one Zr atom on free-standing monolayer 1H-MoS2 with Nb in place of one Mo
functional: r2SCAN+rVV10
remark: this method missed its lab check
relative energy of the permeation transition state (reference: isolated atom): -1.01 eV
ΔETS for passing through the sheet (ref. bulk Zr): 4.95 eV
relative energy of the pass-through transition state (zero: adatom on pristine sheet): 1.95 eV

Hf adatom on freestanding h-BN (monolayer) with a four-atom pore, made by removing one N and its three neighbours, with each of the 6 rim atoms capped by a single H
functional: RPBE on r2SCAN+rVV10 geometries
remark: the same calculation in r2SCAN+rVV10 missed its lab check
relative energy of the permeation transition state (reference: isolated atom): 1.06 eV
relative energy of the pass-through transition state (zero: adatom on pristine sheet): 1.19 eV

one Nb atom on free-standing graphene with a N-substituted C monovacancy (3 N atoms replacing the rim atoms)
functional: r2SCAN+rVV10
remark: this method missed its lab check; the saddle is unconfirmed
relative energy of the permeation transition state (reference: isolated atom): -3.35 eV
ΔETS for passing through the sheet (ref. bulk Nb): 3.42 eV
relative energy of the pass-through transition state (zero: adatom on pristine sheet): -2.10 eV

isolated Hf atom on substrate-free 1T-PtS2 single layer with a cross-layer S vacancy pair on nearest-neighbour top and bottom sites
functional: HSE06+rVV10 on r2SCAN+rVV10 geometries
remark: the same calculation in r2SCAN+rVV10 missed its lab check; may not be converged; the empty opening is metastable
relative energy of the permeation transition state (reference: isolated atom): -7.87 eV
relative energy of the pass-through transition state (zero: adatom on pristine sheet): -1.96 eV